DFT results

## GaAl2PAs2 (010) (space group Imm2), thickness t = 6.0 Å
HSE06@PBE results
VBM depth below vacuum: 5.77 eV